Computed values

Compound	Case	Method	Remark	E(pre-reaction complex) − E(empty glass) − E(free molecule) [eV]
non-crystalline InGaZnO<sub>4</sub>	reaction Zn-O + NH3 → Zn-NH2 + H-O of one molecule with one Zn-O bond, for one 1.97 Å bond taken as typical, with O (coordinated to 1 Zn and 3 In, at 92°, 115° and 139° to the bond) displaced from the attacked Zn (5-fold coordinated by O)	rev-vdW-DF2 on r²SCAN+rVV10 geometries	not checked against measurements; a learned potential made the glass; other bonds change too; the search is unsure in glasses with a metal	0.12